Cu2GaAlO4 (P2/m) by PBE → static dielectric constant 10.1
tetragonal HfGeO4 (P-421m, tetragonal), at the lattice parameters of HfTiO4 by PBEsol → static dielectric constant 27.6
orthorhombic CrO3 (Ama2, orthorhombic) by PBE+D3(BJ) → static dielectric constant 6.6
tetragonal ordered Sn0.5Ge0.5O2 (I41/a, tetragonal) by PBEsol (remark: doubtful) → static dielectric constant 20.8